Computed values

| Crystal | Symmetry | Case | Functional | Result |
|---|---|---|---|---|
| Ni10In2Al3 | Pnnm | - | DFT (PBE) | largest spin moment on one atom 0.000 μB |
| Rb4IrAuC4 | P-3m1 | - | MACE-MPA-0 (machine-learned potential) | elastic constant C44 4.48 GPa |
| ordered Mo0.75W0.25S2 | - | atomically thin sheet, strained +3.2% along both in-plane axes | GFN1-xTB (tight binding) | energy relative to the unstrained cell 21.40 meV/atom; mean in-plane stress, positive in tension 3.290 N/m |
| GaAlAsSb | P3m1 | - | DFT (PBE) | lattice constant a 4.233 Å; lattice constant c 6.966 Å; density 4.508 g/cm³; mean distance to the nearest neighbour 2.549 Å; shortest distance from Sb to its first shell of neighbours 2.638 Å; longest distance from Sb to its first shell of neighbours 2.691 Å |